First-principles data

WC predicts that TiZnPb2 (space group P4/mmm) has a cell volume per atom of 22 Å³ per atom. SG4 gives Ga2 Rh2 Sn1 (space group P-3m1) a cell volume per atom of 17 Å³ per atom. SOGGA predicts that cubic K3AlF6 (started as Immm) has a cell volume per atom of 16 Å³ per atom. GGA-PBEsol predicts that Sn2GePb (space group I-42d) (-0.75% uniaxial strain along [001]) has a cell volume per atom of 33 Å³ per atom.